| Formula | Case | Method | Remark | NQCC C_Q for ¹⁷O [MHz] |
|---|---|---|---|---|
| InGaZnO4 (amorphous, low density, 5.24 g/cm³) | O atom (bonded to 1 Ga and 3 Zn; 3.03 Å from the defect) at an O vacancy (charge 0; the missing O was bonded to 1 In, 1 Ga and 1 Zn; nearest metals Ga at 1.5 Å, Zn at 1.7 Å, In at 2.3 Å, Zn at 3.0 Å and Zn at 3.2 Å) | HSE06 on r2SCAN geometries | such values missed their lab check; a learned potential made the glass; the structure isn't a minimum in HSE06 | 2.98 |